Calculated properties

We ran r²SCAN on the 197Au Mössbauer spectrum of HfPt2Au (Pmmn) and found that its quadrupole splitting (Au) is 1.98 mm/s, its field gradient Vzz (Au) is 18.6 ×10²¹ V/m² and its field gradient's asymmetry (Au) is 0.20.
When recoil-free γ-ray resonance absorption by iridium-193 in Li₄PtIrO₆ (#5) is calculated with r²SCAN, the quadrupole splitting (Ir) is -4.87 mm/s, the field gradient Vzz (Ir) is -31.6 ×10²¹ V/m² and the field gradient's asymmetry (Ir) is 0.01.
When recoil-free γ-ray resonance absorption by gold-197 in AgAu₂GeSe₄ (#23) is calculated with r²SCAN+rVV10, the quadrupole splitting (Au) is -3.88 mm/s, the field gradient Vzz (Au) is -36.6 ×10²¹ V/m² and the field gradient's asymmetry (Au) is 0.01.
We ran r²SCAN on recoil-free γ-ray resonance absorption by iridium-193 in LaIr₂Al₃ (#191) and found that its quadrupole splitting (Ir) is 0.48 mm/s, its field gradient Vzz (Ir) is 3.13 ×10²¹ V/m² and its field gradient's asymmetry (Ir) is 0.00.